Computed values

Si2CGe in Pmn21, no. 31 | TPSS (remark: doubtful: it includes the strain energy of another functional's geometry) | formation energy: 0.14 eV atom⁻¹
SnSi11 in C222, no. 21 | LDA (remark: doubtful: it includes the strain energy of another functional's geometry) | formation energy: 0.25 eV atom⁻¹
CdHgTe2 in P3m1, no. 156 | MACE-MPA-0 (machine-learned potential) | formation energy: -0.34 eV atom⁻¹
SrAl2SnO6 in I-42m, no. 121 | GGA-PBEsol | formation energy: -2.54 eV atom⁻¹
YAl2Si2 in P-3m1 | r²SCAN (remark: doubtful: it includes the strain energy of another functional's geometry) | formation energy: -0.43 eV atom⁻¹
Ti3Co3GeSi2 in P-6 | MACE-MPA-0 (machine-learned potential) | formation energy: -0.73 eV atom⁻¹
FePO4 in Cmcm, no. 63 | GGA-PBEsol | formation energy: -1.85 eV atom⁻¹; vs measured: FePO4 (phase not stated): formation enthalpy = -299.6 kcal/mol (298 K)
Pt2GeSi in Pmn21, no. 31 | PW91 | formation energy: -0.51 eV atom⁻¹
SrAgNiF6 in P-31c, no. 163 | PBE+U | formation energy: -2.63 eV atom⁻¹
Pb3S2Se in Immm, no. 71 | PET-OMat-S (machine-learned potential) | formation energy: -0.55 eV atom⁻¹
Hg4SnSe4Te in R3m, no. 160 | PET-OMat-S (machine-learned potential) | formation energy: -0.11 eV atom⁻¹
Cs2TiCl4Br2 in Imm2, no. 44 | r²SCAN (remark: doubtful: it includes the strain energy of another functional's geometry) | formation energy: -2.05 eV atom⁻¹
HfMoN2 in P-6 | WC | formation energy: -1.48 eV atom⁻¹
KSe3I in R3m, no. 160 | LDA (remark: doubtful: it includes the strain energy of another functional's geometry) | formation energy: -0.33 eV atom⁻¹
ScTaO4 in P-1 | GGA-PBEsol | formation energy: -3.29 eV atom⁻¹
Y4GaSb in R-3m, no. 166 | GGA-PBEsol | formation energy: -0.50 eV atom⁻¹
CaInAs in P-62m, no. 189 | GGA-PBE | formation energy: -0.57 eV atom⁻¹
AuCoSn2 in P3m1, no. 156 | r²SCAN | formation energy: -0.03 eV atom⁻¹
ErMg2 in P63/mmc, no. 194 | GGA-PBEsol | formation energy: -0.12 eV atom⁻¹
Co3Cu in C2/m | BLYP | formation energy: 0.10 eV atom⁻¹
AsTeCl, 2D sheet | r²SCAN | formation energy: -0.30 eV atom⁻¹
BiAsSeTe2, 2D sheet | WC | formation energy: -0.12 eV atom⁻¹
La2AgInSb4 in P-4m2 | LDA | formation energy: -0.68 eV atom⁻¹
In3GaTe4 in P3m1, no. 156 | MACE-MPA-0+D3(BJ) (machine-learned potential) | formation energy: -0.28 eV atom⁻¹